Simulation summary

We ran r2SCAN on an O atom (bonded to 1 In, 1 Ga and 1 Zn; 3.97 Å from the defect) at an O vacancy holding two H (charge 0; as two H on metals; the missing O was bonded to 2 In and 1 Zn; nearest metals In at 2.0 Å, Zn at 2.1 Å, In at 2.1 Å, Zn at 3.6 Å and Zn at 3.6 Å) in amorphous InGaZnO4 of low density (5.53 g/cm³) (remark: not checked against measurements; a learned potential made the glass; with the core hole its sign may differ) and found that its initial-state ΔBE(O 1s) vs. the O mean in the defect-free film is 0.48 eV and its change in the atom's initial-state O 1s binding energy on introducing the defect is 0.07 eV.